First-principles data

Mo replacing Hf (MoHf) in monoclinic hafnium oxide (q = -3, S = 1/2, approximately C1 symmetry) was studied in PBEsol on HSE06 geometries (remark: this charge is never the stable one), where its net spin on all the Hf atoms equals -0.04 electrons, its net spin on all the Mo atoms equals 0.86 electrons and its net spin on all the O atoms equals 0.17 electrons.